Computed values

Compound	Symmetry	System	Theory	Remark	Result
gaseous SiFClI2	-	name: chlorofluorodiiodosilane	G0W0@ωB97X-D3(BJ)//ωB97X-D3(BJ)	not checked against measurements	binding energy of occupied level 13 (counted from the highest, with levels of like energy grouped) 21.6 eV; binding energy of occupied level 14 (counted from the highest, with levels of like energy grouped) 22.4 eV; binding energy of occupied level 15 (counted from the highest, with levels of like energy grouped) 26.2 eV; binding energy of occupied level 16 (counted from the highest, with levels of like energy grouped) 37.8 eV
VN (vanadium nitride)	P$\bar{6}$m2, hexagonal	rhenium at an interstitial site	RPBE on r2SCAN geometries	not checked against measurements; it pushes an atom of V off its site	solution energy (against bulk Re) 11.03 eV
added K atom in a-Ni$_{60}$Nb$_{40}$	-	initially placed in the largest voids and relaxed, averaged over sites	RPBE on r2SCAN geometries	the same calculation in r2SCAN missed its lab check; a learned potential made the glass; single hops understate the barrier to diffusion	barrier of the easiest single hop 1.51 eV
CH$_{3}$ on the (321) surface of molybdenum precovered with 1.2 C$_{6}$H$_{6}$ species per nm²	-	in-plane cell area 1.67 nm²	rev-vdW-DF2	-	shortest bond from adsorbate C to surface Mo 2.23 Å; longest C-H bond length within the adsorbate 1.13 Å
isolated Bi adatom at the A step of stepped Au(111) (square microfacet)	-	-	transition-state theory on PBEsol with r2SCAN+rVV10's prefactor	the same calculation in r2SCAN+rVV10 missed its lab check on barriers	rate per path of hopping along the step's foot (25 °C) 1100 s⁻¹; rate per path of hopping along the step's foot (100 °C) 81000 s⁻¹; rate per path of hopping along the step's foot (250 °C) 1.1e+07 s⁻¹; rate per path of hopping along the step's foot (400 °C) 1.7e+08 s⁻¹
luzonite Ga$_{0.75}$Al$_{0.25}$As	P$\bar{4}$3m, cubic	molybdenum-on-aluminum substitution, alloy with an ordered atomic arrangement	r2SCAN with HSE06 band edges	such peaks were too low in GaN	emission peak if radiative (hole capture at charge 0) 0.89 eV
Al(acac)Cl$_{2}$ adsorbed on NiAl(100) with Al termination	-	acac: acetylacetonate	r2SCAN+rVV10//rev-vdW-DF2	the same calculation in rev-vdW-DF2 missed its lab check on binding energies; an adsorbate has partly split	harmonic free energy of adsorption at 10 Pa (200 °C) -2.34 eV; harmonic free energy of adsorption at 10 Pa (300 °C) -2.02 eV; harmonic free energy of adsorption at 10 Pa (400 °C) -1.71 eV
amorphous Ga-Zn oxide (Ga:Zn = 1:1)	-	Ga atom (with a share of the trapped electrons; neighbours O at 1.85, 1.87 and 1.89 Å; nearest metal Ga at 2.46 Å; 1.64 Å from the defect) at an O vacancy with one H 2.2 Å away (charge -1; as H on metal; the missing O was bonded to 2 Ga and 2 Zn; the metals nearest to the vacant site are Ga at 1.4 Å, Ga at 1.6 Å, Zn at 2.1 Å, Zn at 2.6 Å and Zn at 2.7 Å)	DFT (r2SCAN)	not checked against measurements; a learned potential made the glass; metals trap two of the electrons; without the cell's charged background, about 0.2 eV higher per unit of positive charge; with the core hole its sign may differ	initial-state Ga 1s binding-energy shift (relative to its element's mean in the defect-free film) -0.29 eV; initial-state Ga 1s binding-energy shift (relative to the same atom without the defect) -0.09 eV
CoSi (cobalt monosilicide)	P2$_{1}$3, cubic	B20 structure, [100] uniaxial tensile loading, lateral stresses relaxed to zero	DFT (r2SCAN)	-	transverse strain (along [010], at 30% tensile strain) -3.9 %
gas-phase dissociative electron attachment e⁻ + GaMe2(SiMe3) → GaMe2⁻ + SiMe3	-	-	CCSD(T)//ωB97X-D3(BJ)	not checked against measurements	thermochemical threshold energy at 0 K 1.95 eV
MoSi$_{2}$ (molybdenum disilicide)	I4/mmm, tetragonal	chromium-on-silicon substitution, rich limits from the elemental reference phases or the onset of spontaneous vacancy formation, neglecting secondary compound phases	DFT (r2SCAN)	not checked against measurements; may not be converged with the cell's size	solution energy (Mo-rich, Cr from bulk Cr) 1.56 eV; solution energy (Si-rich, Cr from bulk Cr) 2.27 eV
P_C–H complex near the interface between SiO$_{2}$ and the polar faces of 4H-SiC	-	3.8 Å deep in 4H-SiC, interface 1, Si-face (0001) 4H-SiC/SiO$_{2}$	HISS	one site in one model; the passivant doesn't stay bonded at the defect; the same calculation in HSE06 missed its lab check	transition level above valence band of 4H-SiC (+2/0) 1.69 eV
gas-phase dissociative ionization e⁻ + Mo(CO)5(SMe2) → Mo(CO)5⁺ + Me2S + 2 e⁻	-	-	ωB97M-V//ωB97X-D3(BJ)	not checked against measurements; far from the other functionals	thermochemical threshold energy at 0 K 9.18 eV
Si-N bond breaking by HF(aq) in SiBN modeled as a SiF$_{3}$-NHBH$_{2}$ cluster	-	explicit solvation by 3 further H2O, 1 mol dm⁻³ etchant, by an associative mechanism	ωB97M-V/SMD//B3LYP-D4	this method missed its lab check	Gibbs energy of the reactant complex relative to the separated reactants (25 °C) 25.8 kJ/mol; Gibbs energy of the first transition state relative to the separated reactants (Si-F forms and 2 H transfers, 25 °C) 31.1 kJ/mol; Gibbs energy of the first intermediate relative to the separated reactants (adduct, 25 °C) 3.8 kJ/mol; Gibbs energy of the second transition state relative to the separated reactants (2 H transfers, 25 °C) 43.5 kJ/mol; Gibbs energy of the second intermediate relative to the separated reactants (adduct, 25 °C) 17.5 kJ/mol; Gibbs energy of the product complex relative to the separated reactants (25 °C) -36.6 kJ/mol
surface step HCl_ads → Cl_ads + H_ads on tetragonal WSi$_{2}$(112) (Si-terminated) with 8.0 Cl per nm² preadsorbed	-	in-plane cell area 1.24 nm²	harmonic transition-state theory on optB88-vdW//rev-vdW-DF2	the same calculation in rev-vdW-DF2 missed its lab check on clean surfaces' barriers; the layer has a lower arrangement that the search missed; the surface itself rearranges; counts from the reactant's rearranged layer; may include a further rebuilding of the surface	log10 of the reaction probability per collision from the gas (300 °C, if the layer doesn't block it) -5.3
fluorine incorporated in place of oxygen in an amorphous InGaZnO$_{4}$ network quenched at 3 kelvin per picosecond	-	O site, defect-free cell: d(O–Ga) = 1.88 Å, d(O–Zn) = 2.02, 2.10 Å, d(O–In) = 2.29 Å	DD-PBE0	a learned potential made the glass; not checked against measurements; one site in one model	Fermi level, counted upwards from the conduction band minimum, at which the ion takes two electrons and parts into a neutral O vacancy and a distant ion (charge +1) 0.50 eV
the intermediate in the aqueous cleavage of the Si-O bond of Si(OH)2F-OSi(OH)3 (a cluster model of SiO2) by F⁻	-	2 further explicit waters, etchant at 1 mol/L, associative path; at this point: adduct	ωB97M-V/SMD//B3LYP-D4	-	Si-O Wiberg bond order (bond to the leaving group) 0.66; intrinsic atomic orbital charge on the central Si 1.95 e; intrinsic atomic orbital charge on the leaving O -1.03 e
amorphous Ga-Zn oxide (Ga:Zn = 2:1)	-	Zn atom (bonded to 4 O at 1.85 to 2.09 Å), defect-free, quenched sample 8	r2SCAN with semicore states	such values missed their lab check; a learned potential made the glass	quadrupole coupling C_Q of ⁶⁷Zn -26.5 MHz
SiMe2(NMe2)2 adsorbed on aminated monoclinic HfO2(001), with 3.8 bridging NH2 and 3.8 bridging OH per nm²	-	adsorbed as the whole molecule, 0.95 per square nanometre	r2SCAN+rVV10	not checked against measurements; the surface is metastable, as it has a lower form	adsorption energy (negative if bound) -0.82 eV
dissociation of adsorbed CH$_{3}$CH$_{2}$I into adsorbed CH$_{2}$CH$_{2}$I and H on the Ru(0001) surface precovered with 1.9 MeCp ligands per nm²	-	in-plane cell area 1.59 nm²	RPBE//rev-vdW-DF2	the saddle is mainly another motion than the bond's breaking; the clean surface's cell may differ in width; the clean surface's value is doubtful; further bonds break past the saddle; the top lies below the separated reactants or products	energy of the transition state less that on the clean surface, both relative to the gas 0.30 eV
2H-molybdenum disulfide	-	hydrogen at an interstitial site, spin state with total moment 1 μB for defect charge 0 and 0 μB for defect charge -1	DD-r2SCAN	such values missed their lab check	relaxation energy (charge 0, from the geometry of charge -1) 0.09 eV; Huang Rhys factor (charge 0, from the geometry of charge -1) 4.0; effective phonon energy (charge 0, along the 0/-1 configuration coordinate) 22 meV; relaxation energy (charge -1, from the geometry of charge 0) 0.11 eV; Huang Rhys factor (charge -1, from the geometry of charge 0) 4.1; effective phonon energy (charge -1, along the 0/-1 configuration coordinate) 27 meV
clean Al(111) surface	-	O atom (in C5H7O2; bonded to C, and to Al of the surface; one of 2 alike) of the adsorbed product of the step Cu(acac)2 → Cu(acac)* + acac*, 0.91 nm⁻² coverage	RPBE ΔSCF on r2SCAN+rVV10 geometries	not checked against measurements; the product may have lower forms	core-level O 1s binding-energy shift (relative to O bonded to 2 H in gaseous H2O, after adding the adsorbate-free surface's work function) -4.28 eV
amorphous indium gallium zinc oxide with an atomic ratio of In:Ga:Zn = 3:2:1	-	O atom (bonded to 2 In, 1 Ga and 1 Zn; 2.62 Å from the defect) at an O vacancy (charge 0; the missing O was bonded to 1 In, 1 Ga and 1 Zn; nearest metals Zn at 1.5 Å, Ga at 1.7 Å, In at 2.5 Å, In at 3.1 Å and Ga at 3.4 Å)	HSE06 on r2SCAN geometries	such values missed their lab check; a learned potential made the glass	quadrupole coupling C_Q of ¹⁷O -2.55 MHz
hydroxylated α-cristobalite SiO$_{2}$(101) (single silanols, 4.9 OH/nm²)	-	band of the C-C stretch of CH3 bonded to C (mixed with the rock of CH3 bonded to C; the higher in wavenumber of 2 such; one mode per cell) at the reacting site after the step O-HfCl3* + iPrOH → O-HfCl2(OiPr)* + HCl (earlier: HfCl4 binds at O-H and loses Cl as HCl), in-plane cell area of 1.6 nm²	r2SCAN+rVV10	the product may have lower forms	mean length of the stretching bonds 1.517 Å; Cartesian force constant between the bond's two atoms (along the bond) 18.4 eV/Å²; share of the named motion in the band 59 %